DFT results

| compound | system | method | remark | result |
|---|---|---|---|---|
| decomposition of adsorbed SiN to N and Si adatoms over nickel/silicon-terminated NiSi(111) | - | optB88-vdW//rev-vdW-DF2 | not checked against measurements | reaction energy (each species adsorbed separately) -0.33 eV |
| CH4(a) → CH3(a) + H(a) on the Co(0001) facet | - | rev-vdW-DF2 | not checked against measurements | reaction energy (each species adsorbed separately) -0.22 eV |
| bare Ru(0001) surface | reaction Hf(NMe2)4 → C8H23HfN4* + H* (by C-H scission; Hf(NMe2)4 = tetrakis(dimethylamido)hafnium) at a full inhibitor layer of ethanethiol (bound by EtSH → C2H5S* + ½ H2; 6.3 per nm²), surface cell area 1.57 nm² | optB88-vdW//r2SCAN+rVV10 | not checked against measurements; a product has no bond to the surface, and might desorb | reaction energy (from the separated reactants to the adsorbed products) 0.63 eV |
| a-SiO2 (4.1 OH/nm²) | reaction O-H* + MoCl5 → O-MoCl4* + HCl at a full inhibitor layer of 1,3-diisopropylimidazol-2-ylidene (bound by IiPr + H* → C9H17N2*; 0.7 per nm²), surface cell area 1.45 nm² | r2SCAN+rVV10 | not checked against measurements; one patch of a glass that a learned potential made; the slab has a lower form | reaction energy (from the separated reactants to the adsorbed products) -1.38 eV; reaction energy (from the separated reactants to the separated products) -0.80 eV |
| bare (100) face of TiN | reaction Ru(EtCp)(dmpd) → C14H19Ru* + H* (by C-H scission, with the H going to the surface's N; Ru(EtCp)(dmpd) = (2,4-dimethylpentadienyl)(ethylcyclopentadienyl)ruthenium), surface cell area 1.16 nm² | rev-vdW-DF2//r2SCAN+rVV10 | not checked against measurements | reaction energy (from the separated reactants to the adsorbed products) -0.14 eV |
| Mo(110) bearing 3.6 terrace Br per nm² | etch step *MoBr + *Br → MoBr2(g) (the Mo is an adatom, and takes Br from the terrace), 1.12 nm² supercell | r2SCAN+rVV10 | not checked against measurements; the open-shell product is less sure | reaction energy (to the separated products) 5.95 eV; desorption energy of the gaseous product 5.92 eV |
| AlCl3(a) → AlCl2(a) + Cl(a) on the Rh(111) facet | - | optB88-vdW//rev-vdW-DF2 | this method puts whole depositions too far uphill | reaction energy (each species adsorbed separately) -0.17 eV |
| hydrogen-terminated silicon (111) with one Si-H bond per top-layer atom | etch step (*Si)Si(OH)3 + H2O2(g) → *Si(OH) + Si(OH)4(g) (H2O2 breaking the last Si-Si back bond; once the site has reacted with 2 H2O), cell area 1.15 nm² | HSE06-D3(BJ)//r2SCAN+rVV10 | not checked against measurements; may include the relief of strain in an etched pit | reaction energy (from the separated reactants to the separated products) -5.00 eV |
| H-covered Si0.75Ge0.25(001)-2×1, strained to the lattice of Si (−1.0%) | reaction H* + H* → H2(g) (recombinative desorption) at neighbouring atoms of two dimers in one row (Si-H and Si-H), 2.36 nm² cell | RPBE//r2SCAN+rVV10 | not checked against measurements; one random arrangement of the alloy | reaction energy (to the separated products) 2.12 eV; reaction energy (to the adsorbed products, before desorption) 2.14 eV; desorption energy of the gaseous product -0.03 eV |
| SiH2CH3* decomposition to CH3* and SiH2* over the Si-terminated (210) facet of TiSi (lattice parameters ordered b < c < a) | - | rev-vdW-DF2 | not checked against measurements | reaction energy (each species adsorbed separately) 0.59 eV |
| hydroxylated α-Al2O3(0001), with 15.3 bridging OH per nm² | reaction O-H* + O-SiH2(NHtBu)* → (O)2SiH2* + tBuNH2 (later ligand exchange; following O-H* + SiH2(NHtBu)2 → O-SiH2(NHtBu)* + tBuNH2; the grafted Si is bonded to one O of the surface), 1.37 nm² cell | rev-vdW-DF2//r2SCAN+rVV10 | not checked against measurements | reaction energy (to the separated products, at the best site found) 0.46 eV |
| the reaction AlCl* → Al* + Cl* on Ir(111) | - | r2SCAN+rVV10//rev-vdW-DF2 | this method puts whole depositions too far uphill | reaction energy (each species adsorbed separately) 0.99 eV |
| a-HfO2 (6.7 OH/nm²) | reaction C5H13O3Si* + H2 → C5H14O3Si + H* at a full inhibitor layer of trimethoxy(propyl)silane (bound by Si(nPr)(OMe)3 + H* → SiC5H13O2* + CH4O; 2.5 per nm²), surface cell area 1.19 nm² | r2SCAN+rVV10 | this method missed its lab check on layers' densities and losses; one patch of a glass that a learned potential made; the reference surface relaxed to a lower form | reaction energy (from the separated reactants to the adsorbed products) 1.54 eV; reaction energy (from the separated reactants to the separated products) 2.75 eV; desorption energy of the gaseous product 1.21 eV |
| the reaction MoI4* + H* → MoI3* + HI* on Si-terminated Mo3Si(110) | - | optB88-vdW//rev-vdW-DF2 | this method puts whole depositions too far uphill | reaction energy (each species adsorbed separately) 0.14 eV |
| the reaction Si3H8* → SiH3SiH2* + SiH3* on Si-terminated NiSi2(111) | - | rev-vdW-DF2 | not checked against measurements | reaction energy (each species adsorbed separately) -1.00 eV |
| bare W(110) surface | reaction Hf(MeCp)2Me2 → Hf(MeCp)2Me* + Me* (Hf(MeCp)2Me2 = dimethylbis(methylcyclopentadienyl)hafnium), surface cell area 1.13 nm² | r2SCAN+rVV10 | not checked against measurements | reaction energy (from the separated reactants to the adsorbed products, with the surface annealed) -4.78 eV |